DFT results

We ran harmonic transition-state theory on rev-vdW-DF2 on NH₃(ad) → NH₂(ad) + H(ad) on Cp/Ir(111) (Cp precoverage 1.2 × 10¹⁴ cm⁻²) (1.61 nm² cell) (remark: this method missed its lab check on clean surfaces' barriers; any barrier to entering the layer is left out) and found that its log10(sr) at 300 °C, with sr the reactive sticking coefficient without blocking by the layer is -3.8.

When the reaction Co(Me-amd)2* → Co(CH3NC(CH2)NCH3)(Me-amd)* + H* on Si-terminated CoSi2(111) precovered with 5.4 CH3 per nm² (1.49 nm² cell, Me-amd: N,N'-dimethylacetamidinate) is calculated with harmonic transition-state theory on optB88-vdW//rev-vdW-DF2 (remark: the same calculation in rev-vdW-DF2 missed its lab check on clean surfaces' barriers; the surface itself rearranges; may be too fast, as any rise to the separated fragments isn't counted), the log10(sr) at 300 °C, with sr the reactive sticking coefficient without blocking by the layer is -0.1.

We ran harmonic transition-state theory on RPBE//rev-vdW-DF2 on Ru(CH₂CHCHCH₂)(CO)₃* → Ru(CO)₃* + CH₂CHCHCH₂* on Ru(0001) precovered with 10.1 O atoms/nm² (1.59 nm² cell) (remark: the barrier may be too high, as the path starts above the reactants' lowest state; only an estimate, as no saddle converged; may be too fast, as any rise to the separated fragments isn't counted) and found that its log10(sr) at 300 °C, with sr the reactive sticking coefficient without blocking by the layer is -19.7.

When SiCl₄* scission to SiCl₃* + Cl* over Ni-terminated δ-phase Ni₂Si (100) (lattice axes b < a < c) carrying 3.8 preadsorbed SiCl per nm² (1.05 nm² cell) is calculated with harmonic transition-state theory on RPBE//rev-vdW-DF2 (remark: any barrier to entering the layer is left out; the saddle is mainly another motion than the bond's breaking), the log10(sr) at 300 °C, with sr the reactive sticking coefficient without blocking by the layer is -13.5.

We ran harmonic transition-state theory on RPBE//rev-vdW-DF2 on the decomposition of surface-bound HCHO to surface-bound HCO and H on Mo(110) with 1.8 coadsorbed CH₂CHCHCH₂ per nm² (1.12 nm² cell) (remark: the layer has a lower arrangement that the search missed; any barrier to entering the layer is left out) and found that its log10(sr) at 300 °C, with sr the reactive sticking coefficient without blocking by the layer is 0.0.

When the reaction Si3H8* → SiH3SiH2* + SiH3* on Si-terminated C54-TiSi2(111) precovered with 10.3 CH3 per nm² (1.36 nm² cell) is calculated with harmonic transition-state theory on RPBE//rev-vdW-DF2 (remark: the layer has a lower arrangement that the search missed; the surface itself rearranges; may include a further rebuilding of the surface; only an estimate, as no saddle converged), the log10(sr) at 300 °C, with sr the reactive sticking coefficient without blocking by the layer is -34.6.

When the reaction Rh(acac)(cod)* → Rh(cod)* + acac* on Rh(111) precovered with 5.7 CO per nm² (1.57 nm² cell, acac: acetylacetonate, cod: 1,5-cyclooctadiene) is calculated with harmonic transition-state theory on RPBE//rev-vdW-DF2 (remark: DFT didn't follow the whole path; may be too fast, as any rise to the separated fragments isn't counted), the log10(sr) at 300 °C, with sr the reactive sticking coefficient without blocking by the layer is -18.2.

When the reaction Ti(N(CH3)2)2Cl2* → Ti(N(CH3)2)2Cl* + Cl* on Al-terminated γ-TiAl(110) precovered with 7.3 Cl per nm² (1.37 nm² cell) is calculated with harmonic transition-state theory on rev-vdW-DF2 (remark: this method missed its lab check on clean surfaces' barriers; the layer has a lower arrangement that the search missed; the saddle has no imaginary mode on a rigid slab; the surface itself rearranges; counts from the reactant's rearranged layer; the top may be too high, as its layer is in a higher form than the reactant's; the search may have missed a lower arrangement of the layer; may include a further rebuilding of the surface; the layer is metastable; any barrier to entering the layer is left out; may be too fast, as any rise to the separated fragments isn't counted), the log10(sr) at 300 °C, with sr the reactive sticking coefficient without blocking by the layer is -8.0.

When the reaction Al(N(CH3)2)3* → Al(N(CH3)2)2* + N(CH3)2* on Al-terminated θ-CuAl2(001) precovered with 2.2 Me-amd per nm² (1.83 nm² cell, Me-amd: N,N'-dimethylacetamidinate) is calculated with harmonic transition-state theory on rev-vdW-DF2 (remark: this method missed its lab check on clean surfaces' barriers; the layer has a lower arrangement that the search missed; the layer rearranges into a higher form than its reference, and a lower one may exist; any barrier to entering the layer is left out; may be too fast, as any rise to the separated fragments isn't counted), the log10(sr) at 300 °C, with sr the reactive sticking coefficient without blocking by the layer is -1.1.

We ran harmonic transition-state theory on rev-vdW-DF2 on the reaction Al(C2H5)3* → Al(C2H5)2* + C2H5* on Al/Rh-terminated RhAl(110) precovered with 3.0 CH2CHCH2 per nm² (1.01 nm² cell) (remark: this method missed its lab check on clean surfaces' barriers; the barrier may be too high, as the path starts above the reactants' lowest state; no saddle was found on the path; may be too fast, as any rise to the separated fragments isn't counted) and found that its log10(sr) at 300 °C, with sr the reactive sticking coefficient without blocking by the layer is -2.3.

When the reaction Ru(Me-amd)2(CO)2* → Ru(Me-amd)2(CO)* + CO* on Al-terminated RuAl(100) precovered with 14.9 Al per nm² (1.61 nm² cell, Me-amd: N,N'-dimethylacetamidinate) is calculated with harmonic transition-state theory on rev-vdW-DF2 (remark: this method missed its lab check on clean surfaces' barriers; the saddle has no imaginary mode on a rigid slab; the surface itself rearranges; the layer is metastable; an earlier saddle may be higher; may be too fast, as any rise to the separated fragments isn't counted), the log10 of the reaction probability per gas-surface collision at 300 °C is 0.0.

When the reaction H₂* → 2 H* on Si-terminated TaSi₂(101̄2) precovered with 9.2 Cl per nm² (1.53 nm² cell) is calculated with harmonic transition-state theory on optB88-vdW//rev-vdW-DF2 (remark: the same calculation in rev-vdW-DF2 missed its lab check on clean surfaces' barriers; the layer has a lower arrangement that the search missed; the surface itself rearranges; counts from the reactant's rearranged layer; the top may be too high, as its layer is in a higher form than the reactant's; may include a further rebuilding of the surface; the layer is metastable; getting through the layer probably has a higher barrier), the log10(sr) at 300 °C, with sr the reactive sticking coefficient without blocking by the layer is -6.8.

When the reaction Ti(N(CH3)2)2Cl2* → Ti(N(CH3)2)2Cl* + Cl* on Al-terminated Al3Ti(110) precovered with 2.9 N(CH3)2 per nm² (1.4 nm² cell) is calculated with harmonic transition-state theory on RPBE//rev-vdW-DF2 (remark: the barrier may be too high, as the path starts above the reactants' lowest state; the program warned about an electronic state; the layer rearranges into a higher form than its reference, and a lower one may exist; may be too fast, as any rise to the separated fragments isn't counted), the log10(sr) at 300 °C, with sr the reactive sticking coefficient without blocking by the layer is -36.7.

We ran harmonic transition-state theory on RPBE//rev-vdW-DF2 on the reaction AlH(CH3)2* → Al(CH3)2* + H* on Al-terminated Al3Ta(110) precovered with 7.2 Br per nm² (1.4 nm² cell) (remark: the layer has a lower arrangement that the search missed; the barrier may be too high, as the path starts above the reactants' lowest state; the saddle has no imaginary mode on a rigid slab; the surface itself rearranges; counts from the reactant's rearranged layer; the top may be too high, as its layer is in a higher form than the reactant's; may include a further rebuilding of the surface; any barrier to entering the layer is left out) and found that its log10(sr) at 300 °C, with sr the reactive sticking coefficient without blocking by the layer is -16.5.

We ran harmonic transition-state theory on optB88-vdW//rev-vdW-DF2 on the reaction Si3H8* → SiH3SiH2SiH2* + H* on Si-terminated NbSi2(10-12) precovered with 9.1 Cl per nm² (1.53 nm² cell) (remark: the same calculation in rev-vdW-DF2 missed its lab check on clean surfaces' barriers; the layer has a lower arrangement that the search missed; the surface itself rearranges; the layer rearranges into a higher form than its reference, and a lower one may exist; the search may have missed a lower arrangement of the layer; may include a further rebuilding of the surface; the barrier may be far too high, as the top wasn't joined to the reactant; getting through the layer probably has a higher barrier; no saddle, as the path falls straight to the products; further bonds break past the saddle) and found that its log10(sr) at 300 °C, with sr the reactive sticking coefficient without blocking by the layer is -9.7.

When the dissociation of adsorbed AlH(CH₃)₂ into adsorbed Al(CH₃)₂ and H on Al/Ir-terminated IrAl(110) with 7.8 preadsorbed Cl atoms per nm² (1.02 nm² cell) is calculated with harmonic transition-state theory on rev-vdW-DF2 (remark: this method missed its lab check on clean surfaces' barriers; the saddle has no imaginary mode on a rigid slab; the layer rearranges into a higher form than its reference, and a lower one may exist; any barrier to entering the layer is left out; the saddle is mainly another motion than the bond's breaking), the log10(sr) at 300 °C, with sr the reactive sticking coefficient without blocking by the layer is 0.0.

When the reaction SiHCl3* → SiCl3* + H* on Si-terminated Mo3Si(110) precovered with 3.7 PF3 per nm² (1.35 nm² cell) is calculated with harmonic transition-state theory on RPBE//rev-vdW-DF2 (remark: any barrier to entering the layer is left out; may be too fast, as any rise to the separated fragments isn't counted), the log10(sr) at 300 °C, with sr the reactive sticking coefficient without blocking by the layer is -16.6.

When the reaction WF₆* → WF₅* + F* on Si-terminated tetragonal WSi₂(112) precovered with 3.2 N(CH₃)₂ per nm² (1.24 nm² cell) is calculated with harmonic transition-state theory on RPBE//rev-vdW-DF2 (remark: any barrier to entering the layer is left out; may be too fast, as any rise to the separated fragments isn't counted), the log10(sr) at 300 °C, with sr the reactive sticking coefficient without blocking by the layer is -9.7.

When the decomposition of surface-bound SiH₄ to surface-bound SiH₃ and H on Si-terminated IrSi(011) (b < a < c) bearing an Cl precoverage of 8.9 per nm² (1.57 nm² cell) is calculated with harmonic transition-state theory on r2SCAN+rVV10//rev-vdW-DF2 (remark: the same calculation in rev-vdW-DF2 missed its lab check on clean surfaces' barriers; any barrier to entering the layer is left out), the log10(sr) at 300 °C, with sr the reactive sticking coefficient without blocking by the layer is -4.1.

When the reaction H2* → 2 H* on Si-terminated PtSi(011) (axes b < a < c) precovered with 11.4 F per nm² (1.58 nm² cell) is calculated with harmonic transition-state theory on rev-vdW-DF2 (remark: this method missed its lab check on clean surfaces' barriers; the layer has a lower arrangement that the search missed; the surface itself rearranges; counts from the reactant's rearranged layer; the search may have missed a lower arrangement of the layer; may include a further rebuilding of the surface; the layer is metastable), the log10(sr) at 300 °C, with sr the reactive sticking coefficient without blocking by the layer is -13.5.

When the reaction Ni(EtCp)2* → Ni(cyclo[C(CHCH3)CHCHCHCH])(EtCp)* + H* on Ni/Si-terminated NiSi(111) precovered with 2.6 H per nm² (1.54 nm² cell) is calculated with harmonic transition-state theory on optB88-vdW//rev-vdW-DF2 (remark: the same calculation in rev-vdW-DF2 missed its lab check on clean surfaces' barriers; any barrier to entering the layer is left out; may be too fast, as any rise to the separated fragments isn't counted), the log10(sr) at 300 °C, with sr the reactive sticking coefficient without blocking by the layer is 0.0.

We ran harmonic transition-state theory on optB88-vdW//rev-vdW-DF2 on the surface reaction AlI₃* → AlI₂* + I* on Al₃Sc (111), Al/Sc-terminated, carrying 3.0 Cp per nm² beforehand (2.03 nm² cell) (remark: the same calculation in rev-vdW-DF2 missed its lab check on clean surfaces' barriers; may include a further rebuilding of the surface; any barrier to entering the layer is left out; may be too fast, as any rise to the separated fragments isn't counted) and found that its log10(sr) at 300 °C, with sr the reactive sticking coefficient without blocking by the layer is 0.0.